Computed values

[MACE-MPA-0 (machine-learned potential)] FeGa2Se4 (space group P-42m, tetragonal) (remark: not the ground state): formation enthalpy = -0.46 eV per atom